With SOGGA, we obtain for AgCuAl2S4 [I-42m] (at 5 GPa) an electron effective mass m* of 0.23 mₑ.
Calculations on strontium silver arsenide (SrAgAs) [No. 71] with HSE06 (remark: doubtful: the gap is so narrow that the bands may be inverted) yield an electron effective mass m* of 0.15 mₑ.
With rVV10, we obtain for C2H6O2 [P212121] an electron effective mass m* of 1.51 mₑ.
With MS-PBEl, we obtain for barium strontium niobium oxide (Ba3SrNb2O9) [No. 164] (remark: doubtful: the result may have an error that comes from the set-up or the analysis) an electron effective mass m* of 0.91 mₑ.
With TASK, we obtain for C18H8Se4 [P21/c] (on the lattice of C18H8S4) an electron effective mass m* of 2.62 mₑ.
With PBEsol, we obtain for 3R-silver gallate (under uniaxial strain of +1.6% in the [0001] direction) an electron effective mass m* of 0.31 mₑ.
Calculations on GeBi2Te4 [No. 166] (+2% (10-10) biaxial strain) with rVV10 (remark: doubtful) yield an electron effective mass m* of 0.13 mₑ.
Calculations on RbNaBi2Ti4O12 [Amm2] (on the lattice of KNaBi2Ti4O12) with r2SCAN (remark: doubtful) yield an electron effective mass m* of 0.99 mₑ.
With rev-vdW-DF2, we obtain for molybdenum vanadium rhenium telluride (Mo2VReTe8) [No. 44] (+1% (010) biaxial strain) an electron effective mass m* of 1.06 mₑ.
With r2SCAN, we obtain for CsCl-type caesium bromide (-0.8% (110) biaxial strain) an electron effective mass m* of 0.32 mₑ.
With N12, we obtain for Ti2SiGeO8 [Pmma] (on the lattice of Sn2SiGeO8) an electron effective mass m* of 0.73 mₑ.
Calculations on Mg2RuH6 [Fm-3m] (+2% uniaxial strain along [111]) with r2SCAN yield an electron effective mass m* of 0.71 mₑ.
With PBEsol, we obtain for LiVSe2 [R3m] an electron effective mass m* of 0.91 mₑ.
With LDA, we obtain for NaBrF2 [No. 166] (at p = 10 GPa) an electron effective mass m* of 0.69 mₑ.
With LDA, we obtain for C8H12S4 [No. 2] (at p = 4.5 GPa) an electron effective mass m* of 1.63 mₑ.
Calculations on WGeO4 [No. 52] (-2% (001) biaxial strain) with PBEsol yield an electron effective mass m* of 1.80 mₑ.